Calculations on the gas-phase ion-pair formation e⁻ + SnCl4(thf) → SnCl3(thf)⁺ + Cl⁻ + e⁻ (thf: tetrahydrofuran) with PBE0-D3(BJ)//ωB97X-D3(BJ) (remark: not checked against measurements) yield a thermochemical threshold energy at 0 K of 6.62 eV.
With r2SCAN-D4//ωB97X-D3(BJ), we obtain for the gas-phase EI fragmentation SiFClI + e⁻ → [SiClI]⁺ + F + 2e⁻ (remark: not checked against measurements) a thermochemical threshold energy at 0 K of 13.75 eV.
With PBE0-D3(BJ)//ωB97X-D3(BJ), we obtain for the gas-phase dissociative electron attachment e⁻ + P(OH) → P⁻ + OH (remark: not checked against measurements) a thermochemical threshold energy at 0 K of 2.99 eV.
With ωB97M-V//ωB97X-D3(BJ), we obtain for the H-loss channel forming Se(CF3)⁻ in DEA to gaseous SeH(CF3) (remark: not checked against measurements) a thermochemical threshold energy at 0 K of 0.35 eV.
Calculations on the gas-phase dissociative electron attachment e⁻ + PH2(OMe) → PH2 + OCH3⁻ with PBE0-D3(BJ)//ωB97X-D3(BJ) (remark: not checked against measurements) yield a thermochemical threshold energy at 0 K of 1.79 eV.
Calculations on the gas-phase dissociative ionization e⁻ + InH(NH3) → InH + NH3⁺ + 2 e⁻ with CCSD(T)//ωB97X-D3(BJ) (remark: not checked against measurements) yield a thermochemical threshold energy at 0 K of 10.48 eV.
With ωB97M-V//ωB97X-D3(BJ), we obtain for the gas-phase dissociative ionization e⁻ + SiMe2(NHtBu) → SiMe2⁺ + NHtBu + 2 e⁻ (remark: not checked against measurements) a thermochemical threshold energy at 0 K of 10.80 eV.
Calculations on the gas-phase dissociative ionization e⁻ + C2H3F → CHF=CH + H⁺ + 2 e⁻ (parent molecule: fluoroethylene) with CCSD(T)//ωB97X-D3(BJ) yield a thermochemical threshold energy at 0 K of 18.50 eV.
With PBE0-D3(BJ)//ωB97X-D3(BJ), we obtain for the gas-phase dissociative ionization e⁻ + BHI2 → BI2⁺ + H + 2 e⁻ (remark: not checked against measurements) a thermochemical threshold energy at 0 K of 11.02 eV.
With PBE0-D3(BJ)//ωB97X-D3(BJ), we obtain for dissociative electron attachment to gas-phase FeH(CO)3 yielding H⁻ and Fe(CO)3 (remark: not checked against measurements) a thermochemical threshold energy at 0 K of 1.93 eV.
Calculations on the gas-phase dissociative electron attachment e⁻ + HfMe2 → HfMe + CH3⁻ with r2SCAN-D4//ωB97X-D3(BJ) (remark: not checked against measurements; the spin-orbit correction may lower a closed shell slightly too much) yield a thermochemical threshold energy at 0 K of 3.14 eV.
Calculations on the gas-phase dissociative electron attachment e⁻ + TeCl(NHMe) → Te(NHMe)⁻ + Cl with CCSD(T)//ωB97X-D3(BJ) (remark: not checked against measurements) yield a thermochemical threshold energy at 0 K of 1.14 eV.
Calculations on the gas-phase dissociative ionization e⁻ + Ru(PhEt)(chd) → Ru(chd) + PhEt⁺ + 2 e⁻ (PhEt: ethylbenzene, chd: 1,3-cyclohexadiene) with B2GP-PLYP-D3(BJ)//ωB97X-D3(BJ) (remark: not checked against measurements) yield a thermochemical threshold energy at 0 K of 12.29 eV.
Calculations on the gas-phase dissociative ionization e⁻ + AlCl(NiPr2) → AlCl⁺ + NiPr2 + 2 e⁻ with B2GP-PLYP-D3(BJ)//ωB97X-D3(BJ) (remark: not checked against measurements) yield a thermochemical threshold energy at 0 K of 11.04 eV.
Calculations on the electron-impact fragmentation of IrBr(CO)3 gas into the anion IrBr(CO)2⁻ and the cation CO⁺ with CCSD(T)//ωB97X-D3(BJ) (remark: not checked against measurements) yield a thermochemical threshold energy at 0 K of 13.30 eV.
Calculations on the gas-phase ion-pair formation e⁻ + HfF(NMe2)2 → Hf(NMe2)2⁺ + F⁻ + e⁻ with B2GP-PLYP-D3(BJ)//ωB97X-D3(BJ) (remark: not checked against measurements) yield a thermochemical threshold energy at 0 K of 9.08 eV.